Computed values

According to r2SCAN+rVV10, the reaction Hf(NMe2)4 → C8H23HfN4* + H* (by C-H scission, on the surface's metal atoms; Hf(NMe2)4 = tetrakis(dimethylamido)hafnium) at a full inhibitor layer of ethanol (bound by EtOH → C2H5O* + ½ H2; 7.8 per nm²), less one molecule per cell, on distorted cubic TaN(100), bare (1.54 nm² cell) (remark: not checked against measurements; its electronic state is in doubt; the ideal slab's distortion is peculiar to this cell) has an activation barrier (from the adsorbed state) of 2.44 eV.

At the r2SCAN+rVV10 level, the reaction O-H* + Mo(MeCp)(CO)2(NO) → O-Mo(CO)2(NO)* + MeCpH (Mo(MeCp)(CO)2(NO) = dicarbonyl(methylcyclopentadienyl)(nitrosyl)molybdenum) on amorphous MoO3 with 4.1 OH per nm² (a model of molybdenum's native oxide) (1.46 nm² cell) (remark: this method missed its lab check on barriers; a higher saddle may lie on the way; a lower path may exist; a spin crossing wasn't calculated; one patch of a glass that a learned potential made) shows an activation barrier (from the adsorbed state) of 1.19 eV and a transition-state energy (relative to the separated reactants) of 0.06 eV.

At the rev-vdW-DF2//r2SCAN+rVV10 level, the reaction Ru(chd)(CO)2* + H2 → RuH(CO)2(chd·H)* on AlN(0001), with NH2 on three in four of the top Al atoms and NH3 on the rest, carrying the product of Ru(chd)(CO)3 → Ru(chd)(CO)2* + CO (1.00 nm² cell) (remark: not checked against measurements; the polar slab has an unscreened field; the surface rearranged as it relaxed) shows an activation barrier (from the adsorbed state) of 0.46 eV, a transition-state energy (relative to the separated reactants) of 0.12 eV and a reaction energy (from the separated reactants to the adsorbed products) of -0.66 eV.

At the r2SCAN+rVV10 level, the reaction Ge-H* + MoF6 → Ge-MoF5* + HF on H/Si0.5Ge0.5(100)-(2×1) (two H per dimer, one on each atom) (1.22 nm² cell) (remark: this method missed its lab check on barriers; a higher saddle may lie on the way; an electron probably moves on adsorption; one random arrangement of the alloy; the path was followed in a higher electronic state) shows an activation barrier (from the adsorbed state) of 1.44 eV.

According to HSE06-D3(BJ)//r2SCAN+rVV10, the reaction C6H4N3* + H* → benzotriazole at a full inhibitor layer of benzotriazole (bound by benzotriazole + OH* → C6H4N3* + H2O; 4.2 per nm²) on a-HfO2 (6.7 OH/nm²) (1.19 nm² cell) (remark: r2SCAN+rVV10 missed its lab check on layers' densities and losses; one patch of a glass that a learned potential made) has an activation barrier of 0.39 eV, a reaction energy (to the adsorbed products) of 0.14 eV, a reaction energy (to the separated products) of 1.21 eV and a desorption energy of the gaseous product of 1.07 eV.

According to optB88-vdW//r2SCAN+rVV10, the reaction O-H* + Hf(MeCp)2Me(OMe) → O-Hf(MeCp)2Me* + MeOH (Hf(MeCp)2Me(OMe) = methoxo(methyl)bis(methylcyclopentadienyl)hafnium) on low-cristobalite SiO2(101) carrying 4.9 single (non-geminal) silanols per nm² (1.63 nm² cell) (remark: r2SCAN+rVV10 missed its lab check on barriers) has an activation barrier (from the adsorbed state) of 0.34 eV and a transition-state energy (relative to the separated reactants) of -0.97 eV.

At the RPBE//r2SCAN+rVV10 level, the reaction C3H7O* + H2O → iPrOH + OH* at a full inhibitor layer of isopropanol (bound by iPrOH → C3H7O* + ½ H2; 3.8 per nm²) on bare Ru(0001) (1.57 nm² cell) (remark: r2SCAN+rVV10 missed its lab check on layers' densities and losses; a lower path may exist; a structure isn't fully relaxed; includes a rearrangement of the surface) shows an activation barrier (from the adsorbed state) of 0.57 eV.

According to ωB97M-V//r2SCAN+rVV10, the reaction Ru(C5H5)(CO)2* + H2 → RuH(CO)2* + CpH on β-Si3N4(0001) with 6.0 OH and 6.0 NH per nm², carrying the product of O-H* + RuCpEt(CO)2 → O-Ru(C5H5)(CO)2* + C2H6 (1.50 nm² cell) (remark: not checked against measurements; a lower path may exist; the slab has a lower form) has an activation barrier (from the adsorbed state) of 2.30 eV and a transition-state energy (relative to the separated reactants) of 2.20 eV.

At the r2SCAN+rVV10 level, the reaction C5H4N* + H2O → pyridine + OH* at a full inhibitor layer of pyridine (bound by pyridine → C5H4N* + ½ H2; 4.2 per nm²) on Pt (111), bare (1.67 nm² cell) (remark: this method missed its lab check on layers' densities and losses) shows an activation barrier (from the adsorbed state) of 1.64 eV, a transition-state energy (relative to the separated reactants) of 1.32 eV, a reaction energy (from the separated reactants to the adsorbed products) of 0.88 eV, a reaction energy (from the separated reactants to the separated products) of 1.62 eV and a desorption energy of the gaseous product of 0.74 eV.

According to optB88-vdW//r2SCAN+rVV10, the reaction MoO2Br* + H2 → MoHO2* + HBr on amorphous TiO2 with 4.1 OH per nm², carrying the product of O-H* + MoO2Br2 → O-MoO2Br* + HBr (1.46 nm² cell) (remark: not checked against measurements; one patch of a glass that a learned potential made; the precursor's own reaction is doubtful) has an activation barrier (from the adsorbed state) of 1.25 eV, a transition-state energy (relative to the separated reactants) of 1.13 eV, a reaction energy (from the separated reactants to the adsorbed products) of 0.78 eV, a reaction energy (from the separated reactants to the separated products) of 1.25 eV and a desorption energy of the gaseous product of 0.46 eV.

At the r2SCAN+rVV10 level, the reaction [C4H10N]* + Mo(CO)6 → [C4H10N]Mo(CO)5* + CO at a full inhibitor layer of butylamine (bound by BuNH2 → C4H10N* + ½ H2; 5.6 per nm²) on bare TiN(100) slab (1.78 nm² cell) (remark: not checked against measurements; from a constrained structure, not a true saddle; its electronic state is in doubt) shows an activation barrier (from the adsorbed state) of 3.65 eV.

According to optB88-vdW//r2SCAN+rVV10, the reaction C4H9S* → C4H9* + S* at a full inhibitor layer of butanethiol (bound by BuSH → C4H9S* + ½ H2; 5.9 per nm²) on Cu (100), bare (1.01 nm² cell) (remark: r2SCAN+rVV10 missed its lab check on layers' densities and losses) has an activation barrier of 0.89 eV.

At the optB88-vdW//r2SCAN+rVV10 level, the reaction [C4H9S]* + Ru(EtCp)2 → EtCp* + [C4H9S]Ru(EtCp) (Ru(EtCp)2 = bis(ethylcyclopentadienyl)ruthenium) at a full inhibitor layer of butanethiol (bound by BuSH + NH2* → C4H9S* + NH3; 3.4 per nm²), less one molecule per cell, on Si(100)-(2×1), with one NH2 and one H on each dimer, and every NH2 on the same side of the row (1.18 nm² cell) (remark: not checked against measurements; a higher saddle may lie on the way; crowded by its periodic images; from a constrained structure, not a true saddle) shows an activation barrier (from the adsorbed state) of 3.76 eV.

According to RPBE//r2SCAN+rVV10, the reaction CoCp2 → Co(C5H5)* + C5H5* (CoCp2 = bis(cyclopentadienyl)cobalt) on Mo (110), bare (1.12 nm² cell) (remark: r2SCAN+rVV10 missed its lab check on barriers; crowded by its periodic images; from a constrained structure, not a true saddle; the adsorbed molecule has a nearly broken bond) has an activation barrier (from the adsorbed state) of 0.79 eV.

At the optB88-vdW//r2SCAN+rVV10 level, the reaction Mo(PhEt)* + H2 → Mo(H2)* + PhEt on amorphous WO3 with 4.1 OH per nm² (a model of tungsten's native oxide), carrying the product of Mo(PhEt)2 → Mo(PhEt)* + PhEt (1.46 nm² cell) (remark: not checked against measurements; a lower path may exist; from a constrained structure, not a true saddle; one patch of a glass that a learned potential made; the precursor's own reaction is doubtful) shows an activation barrier (from the adsorbed state) of 1.14 eV and a transition-state energy (relative to the separated reactants) of 0.99 eV.

At the optB88-vdW//r2SCAN+rVV10 level, the reaction Ru(cymene)(C6H7)* + H2 → Ru(C6H7)(H2)* + cymene (with the co-reactant's H-H bond parted) on Cu2O(100) with 5.6 bridging OH per nm² (a model of copper's native oxide), carrying the product of Ru(cymene)(chd) → C16H21Ru* + H* (by C-H scission, and then H2O leaves to the gas, taking the surface's OH with it) (1.43 nm² cell) (remark: not checked against measurements; a lower path may exist; crowded by its periodic images; from a constrained structure, not a true saddle; the precursor's own reaction is doubtful) shows an activation barrier (from the adsorbed state) of 1.47 eV.

At the optB88-vdW//r2SCAN+rVV10 level, the reaction MoO2(acac)* + H2 → MoHO(OH)(acac)* on amorphous Ta2O5 with 4.7 OH per nm², carrying the product of O-H* + MoO2(acac)2 → O-MoO2(acac)* + Hacac (1.27 nm² cell) (remark: not checked against measurements; one patch of a glass that a learned potential made; the precursor's own reaction is doubtful; the reference surface relaxed to a lower form; the slab has a lower form) shows an activation barrier (from the adsorbed state) of 1.69 eV, a transition-state energy (relative to the separated reactants) of 1.55 eV and a reaction energy (from the separated reactants to the adsorbed products) of 0.78 eV.

At the r2SCAN+rVV10 level, the reaction Si2H6 → SiH2(SiH3)* + H* on clean Ge(100)-p(2×2) with buckled dimers (1.28 nm² cell) (remark: this method missed its lab check on barriers; a lower path may exist) shows an activation barrier (from the adsorbed state) of 0.44 eV and a transition-state energy (relative to the separated reactants) of -0.11 eV.

According to rev-vdW-DF2//r2SCAN+rVV10, the reaction HfCp(OMe)3 → Hf(OMe)3* + C5H5* (HfCp(OMe)3 = (cyclopentadienyl)trimethoxohafnium) on disordered RuO2 on Ru(0001) with an OH density of 3.8 nm⁻² (ruthenium native-oxide model) (1.57 nm² cell) (remark: r2SCAN+rVV10 missed its lab check on barriers; a lower path may exist; includes a change of the surface's moments; includes a rearrangement of the surface; its electronic state is in doubt; one patch of a glass that a learned potential made) has an activation barrier (from the adsorbed state) of 1.55 eV.

At the optB88-vdW//r2SCAN+rVV10 level, the reaction O-H* + Ru(tmm)(CO)3 → O-Ru(CO)3(tmm·H)* (Ru(tmm)(CO)3 = tricarbonyl(trimethylenemethane)ruthenium) on GaN(0001) with 75% of the surface Ga atoms bearing OH and 25% bearing H2O (1.05 nm² cell) (remark: r2SCAN+rVV10 missed its lab check on barriers; other bonds change too; the polar slab has an unscreened field; the slab has a lower form) shows an activation barrier (from the adsorbed state) of 1.28 eV and a transition-state energy (relative to the separated reactants) of 0.67 eV.

According to rev-vdW-DF2//r2SCAN+rVV10, the reaction Ru(EtCp)(dmpd) → Ru(EtCp)* + dmpd* (Ru(EtCp)(dmpd) = (2,4-dimethylpentadienyl)(ethylcyclopentadienyl)ruthenium) on bare C54 TiSi2(001) surface (1.57 nm² cell) (remark: r2SCAN+rVV10 missed its lab check on barriers; a higher saddle may lie on the way; its electronic state is in doubt; the adsorbed molecule has a nearly broken bond; the saddle may be that of another motion; the slab has a lower form) has an activation barrier (from the adsorbed state) of 0.67 eV.

At the optB88-vdW//r2SCAN+rVV10 level, the reaction CoCp2 → Co(C5H5)* + C5H5* (CoCp2 = bis(cyclopentadienyl)cobalt) at a full inhibitor layer of acetic acid (bound by AcOH → C2H3O2* + ½ H2; 6.8 per nm²) on Co (0001), bare (1.47 nm² cell) (remark: not checked against measurements; a structure isn't fully relaxed; a surface atom is drawn up, over an unknown barrier; from a constrained structure, not a true saddle; its electronic state is in doubt) shows an activation barrier (from the adsorbed state) of 4.09 eV.

At the optB88-vdW//r2SCAN+rVV10 level, the reaction Mo(NtBu)2(NMe2)* + H2 → MoH(NtBu)(NHtBu)(NMe2)* on wurtzite CoO(0001) with 5.7 bridging OH per nm² (a model of cobalt's native oxide), carrying the product of O-H* + Mo(NtBu)2(NMe2)2 → O-Mo(NtBu)2(NMe2)* + HNMe2 (1.40 nm² cell) (remark: not checked against measurements; the reference surface relaxed to a lower form; this method nearly closes the oxide's gap) shows an activation barrier (from the adsorbed state) of 1.16 eV, a transition-state energy (relative to the separated reactants) of 1.07 eV and a reaction energy (from the separated reactants to the adsorbed products) of -0.16 eV.

According to r2SCAN+rVV10, the reaction Ru(tmm)(CO)3 → Ru(tmm)(CO)2* + CO* (Ru(tmm)(CO)3 = tricarbonyl(trimethylenemethane)ruthenium) on bare NiAl(110) slab (0.92 nm² cell) (remark: this method missed its lab check on barriers; a higher saddle may lie on the way; a lower path may exist; the adsorbed molecule has a nearly broken bond) has an activation barrier (from the adsorbed state) of 0.86 eV.